DFT results

HgNiC4N4S4 [I-4] by MACE-MPA-0 (machine-learned potential) => lowest Γ-point phonon frequency excluding acoustic modes (imaginary reported as negative) 28.75 cm^-1
Cs2BaSrTe2F2 [P4mm], external pressure of 4.5 GPa by PBEsol => volume 27.9 Å^3/atom
LaTiAl2O6 [P-3m1] by PBEsol+DMFT => largest lasting magnetic moment of any d shell in the paramagnetic regime 0.986 μB, largest instantaneous d-shell moment m_inst 1.309 μB
ordered Hf0.5Zr0.5Co2 [P-3m1] by r2SCAN => volume 13.8 Å^3/atom
Zr3TiO8 [P-43m], at 5 GPa by HSE06 => calculated band gap 5.27 eV
Al3PSeS2 [Cm] by rev-vdW-DF2 => direction-averaged hole mass m_h (harmonic mean) 0.932 m_0
Sr4Sc2C [I41/amd], at 1.5 GPa by r2SCAN => volume 34.6 Å^3/atom
Ta2Nb4As3Sb3 [Cm] by PET-OMAD-S (machine-learned potential) (remark: without LO-TO splitting) => highest Γ-point phonon frequency 269 cm^-1